First-principles data

Formula  Space group  System  Method  Electronic density of states near the Fermi level (within about 0.2 eV) [states/eV per atom]
Hf2Zr2NbN5  I4mm  -  vdW-DF3-opt1  0.304
monoclinic gold copper germanide (Au₈CuGe₂)  C2/m  (010) face, 10.6 Å film  LDA  0.360